Simulation summary

PET-OMAD-S (machine-learned potential) gives Ag3Ga4 in I4/mmm a shear modulus (Hill average) of 7.08 GPa, a Young's modulus (Hill average) of 20.59 GPa, an elastic constant C11 of 95.25 GPa, an elastic constant C12 of 60.87 GPa, an elastic constant C13 of 67.17 GPa and an elastic constant C33 of 85.15 GPa.
SevenNet-l3i5 (machine-learned potential) predicts that MgHg2S2Se in P3m1 has a shear modulus (Hill average) of 14.83 GPa, a Young's modulus (Hill average) of 40.13 GPa, an elastic constant C11 of 69.84 GPa, an elastic constant C12 of 36.32 GPa, an elastic constant C13 of 31.06 GPa and an elastic constant C33 of 73.24 GPa.
Tersoff (force field) predicts that Ge7Si3 in R3m has a shear modulus (Hill average) of 56.82 GPa, a Young's modulus (Hill average) of 138.4 GPa, an elastic constant C11 of 165.2 GPa, an elastic constant C12 of 44.44 GPa, an elastic constant C13 of 36.30 GPa and an elastic constant C33 of 172.6 GPa.
PBEsol predicts that niobium arsenide (NbAs) in I4_1md has a shear modulus (Hill average) of 86.77 GPa, a Young's modulus (Hill average) of 222.5 GPa, an elastic constant C11 of 278.3 GPa, an elastic constant C12 of 144.3 GPa, an elastic constant C13 of 117.9 GPa and an elastic constant C33 of 228.6 GPa.